Computed values

According to HSE06, Al2Ga2Yb (space group I4/mmm, tetragonal) (remark: doubtful: it includes the strain energy of another functional's geometry) has a ΔH_f of -0.37 eV per atom.
According to BEEF-vdW, a 2D sheet of Sn2TaSSe5 (space group Cm, monoclinic) (1L) has a near-Fermi-level density of states (DOS, window half-width ≈ 0.2 eV) of 0.188 states/eV per atom.
At the MACE-MPA-0 (machine-learned potential) level, a neutral Ge-site vacancy (V_Ge) in IrCuGeS4 (space group Imma, orthorhombic) (28-atom host supercell, chemical potentials taken from the elemental phases) shows a formation enthalpy of 2.48 eV.
According to r2SCAN+rVV10, the (110) surface of Ru2Co3 (space group Immm) (8.4 Å film) has a near-Fermi-level density of states (DOS, window half-width ≈ 0.2 eV) of 0.755 states/eV per atom, a spin polarisation near the Fermi level of -25.77 % and a maximum local spin moment of 2.031 μB.